La2SSe2 in P-6m2; PBE; hole mass (harmonic mean over directions): 0.450 m_e